DFT results

AuRb2I in No. 123; PET-OMat-S (machine-learned potential); volume: 41.5 Å³/atom
La2S2HF in No. 187; DFT (r2SCAN); volume: 19.0 Å³/atom
Sn3Ni2Cu4Sb3 in No. 155; MGGAC; density of states within about 0.4 eV of the Fermi level: 0.377 states/eV per atom
BaPtZn in P63/mmc, +2% uniaxial strain along [11-20]; hybrid DFT (HSE06); volume: 26.6 Å³/atom
pyrite-type SiN2, +2.4% biaxial strain in the (001) plane; DFT (r2SCAN); energy relative to the unstrained cell: 20.87 meV/atom; mean in-plane stress, positive in tension: 18.05 GPa
Co2NiSi2 in No. 156; PET-OMat-S (machine-learned potential); lowest optical phonon at the zone centre (negative if imaginary): 134.1 cm⁻¹
CdAg2GeSe4 in No. 121, on the lattice of Ag2CdSnSe4; hybrid DFT (HSE06); calculated smallest direct gap: 0.754 eV
W3Mn3Si2 in No. 155; DFT-PBEsol; calculated band gap: 0.00 eV
Co9MoV2 in No. 164; DFT-PBEsol; volume: 10.7 Å³/atom
TiP2O6F2 in No. 164, +0.75% biaxial strain in the (0001) plane; HSE06+D3; calculated smallest direct gap: 4.065 eV; energy relative to the unstrained cell: 0.980 meV/atom; mean in-plane stress, positive in tension: 1.931 GPa
Hg5MgS3Se3 in No. 156; DFT-PBEsol; bulk modulus: 54 GPa
TlKO2 in No. 164; DD-r2SCANH; calculated smallest direct gap: 2.778 eV
Au4BP in No. 123; HSEsol; density of states within about 0.2 eV of the Fermi level: 0.377 states/eV per atom
Zn4PbS2Se3 in No. 160; HISS; calculated smallest direct gap: 2.026 eV; hole mass (harmonic mean over directions): 0.430 m_e
PdAlTe4 in C2/m, -0.8% biaxial strain in the (001) plane; PET-OMAD-S (machine-learned potential) (remark: without LO-TO splitting); highest zone-center phonon: 261 cm-1
MgAg3 in Pmmm; DFT (r2SCAN); density of states within about 0.2 eV of the Fermi level: 0.278 states/eV per atom; mean Fermi velocity: 11.48 10⁵ m/s; Drude plasma energy (mean over directions): 8.205 eV; resistivity times mean free path, ρλ (mean over directions): 9.716 10⁻¹⁶ Ω m²